Simulation summary

DFT (r2SCAN) predicts that an O vacancy with added 2 H near the interface of amorphous Hf0.5Zr0.5O2 on amorphous SiO2 (1.2 Å into the amorphous Hf0.5Zr0.5O2 from interface 1) (remark: one site in one model; a nearby site is lower; a lower state of another sort isn't counted; a lower structure may be missing; the passivant doesn't stay bonded at the defect; its depth differs with its charge; not checked against measurements) has a binding energy (positive if bound) relative to 2 separate atoms of interstitial H 4.5 Å into the amorphous Hf0.5Zr0.5O2 (Fermi level at the VBM of amorphous Hf0.5Zr0.5O2) of -1.71 eV.